Calculated properties

Cl replacing O in the TiN(001)/m-HfO2(010)/TiN(001) MIM stack, within the monoclinic HfO2 layer, d = 10.3 Å from the electrode's outermost plane, interface 1, 3 Hf neighbours, 9.4×10¹³ cm^-2 by LAK (remark: one site in one model) -> charge state at the electrode Fermi level 1 e, ΔN_Bader of the electrode due to the defect (positive for electrons gained) 0.45, Bader charge of the Cl atom -0.71 e